Q: What does DFT (r2SCAN) give for self-trapped holes (a peroxide at charge +2) in amorphous InGaZnO4 of low density (4.75 g/cm³) (mean over sites at the top of the valence band, Fermi level at the conduction band minimum, against the perfect film) (remark: a learned potential made the glass; not checked against measurements, and a related check on crystals missed)?
A: The formation energy (charge +2) is 3.48 eV.